Computed values

When the reaction SiH2Cl2(g) → SiHCl2* + H* (dissociative adsorption) at the two atoms of one dimer (bare Si and bare Si) on clean Si(001)-(2×1) under +3.0% biaxial strain (2.51 nm² cell) is calculated with transition-state theory on r2SCAN+rVV10 (remark: this method missed its lab check on barriers), the log10(rate/s⁻¹) per free site from the gas at 1 Torr, 400 °C is 2.9, the log10(rate/s⁻¹) per free site from the gas at 1 Torr, 600 °C is 2.5, the log10(rate/s⁻¹) per free site from the gas at 1 Torr, 800 °C is 2.4, the log10(rate/s⁻¹) per free site from the gas at 1 Torr, 1000 °C is 2.3, the log k (base 10, s⁻¹) referenced to the adsorbed state, T = 400 °C is 10.6 and the log k (base 10, s⁻¹) referenced to the adsorbed state, T = 600 °C is 10.8. When the reaction O-Hf(MeCp)2(OMe)* + O3 → O-Hf(MeCp)(OMe)(MeCpO3)* (oxidant's insertion; following O-H* + Hf(MeCp)2Me(OMe) → O-Hf(MeCp)2(OMe)* + CH4; the grafted Hf is bonded to one O of the surface) on α-cristobalite SiO2(101) surface with a single-silanol density of 4.9 nm⁻² (1.63 nm² cell) is calculated with transition-state theory on HSE06-D3(BJ)//r2SCAN+rVV10 (remark: not checked against measurements; one determinant describes ozone poorly), the log10(rate/s⁻¹) per free site from the gas at 1 Torr, 100 °C is 2.1, the log10(rate/s⁻¹) per free site from the gas at 1 Torr, 200 °C is 1.8, the log10(rate/s⁻¹) per free site from the gas at 1 Torr, 300 °C is 1.7, the log10(rate/s⁻¹) per free site from the gas at 1 Torr, 400 °C is 1.6, the base-10 logarithm of the rate constant (s⁻¹) at 100 °C, with an intermediate as the initial state is 11.4 and the base-10 logarithm of the rate constant (s⁻¹) at 200 °C, with an intermediate as the initial state is 11.7.